{"formula": "Si", "case": "Bᵢ center, in the lowest form on its migration path", "xc": "HSE06", "remark": "the same calculation in r2SCAN missed its lab check", "relaxation volume (charge -1, Fermi level at the valence band top) [Å³]": 1.1, "relaxation volume (charge -1, Fermi level at the conduction band bottom) [Å³]": 3.9}
{"formula": "fcc Co", "case": "Rh_Co center", "xc": "PBEsol", "remark": "the same calculation in RPBE missed its lab check", "relaxation volume [Å³]": 4.2, "slope of the formation energy with tensile biaxial strain in the (111) plane [meV/%]": -92, "slope of the formation energy with tensile strain under uniaxial stress along [100] [meV/%]": -17}